DFT results

Task: estimate the DFT-r2SCAN result for a suspended 0.42 nm diameter [110]-oriented nanowire of tantalum(III) nitride (Fm-3m) (4 atoms per repeat, as Ta2N2) (remark: magnetic here, unlike the bulk, perhaps spuriously).
Answer: average relaxation-induced bond strain with respect to the ideal as-cut geometry -8.5 % and greatest width of the nanowire between atomic centres 2.7 Å

Q: What does DFT-r2SCAN give for a suspended 0.99 nm diameter [110]-oriented nanowire of AlOs (Pm-3m) (24 atoms per repeat, as Al12Os12) (remark: partly reconstructed from the ideal cut)?
A: The average relaxation-induced bond strain with respect to the ideal as-cut geometry is 0.5 % and the greatest width of the nanowire between atomic centres is 8.3 Å.

Q: What does DFT-r2SCAN give for a free-standing 0.46 nm diameter [0001] nanowire of Ta2N (P-3m1) (6 atoms per repeat, as Ta4N2) (remark: magnetic here, unlike the bulk, perhaps spuriously)?
A: The average relaxation-induced bond strain with respect to the ideal as-cut geometry is -7.1 % and the greatest width of the nanowire between atomic centres is 3.1 Å.